{"compound": "a CuInP2S6-type monolayer of AgGaP2S6", "system": "relaxed from a polar start", "method": "DFT-LDA", "remark": "the same calculation in r2SCAN+rVV10 missed its lab check; it has no polar well", "z of the mobile cation relative to the layer's middle [angstrom]": 0.000}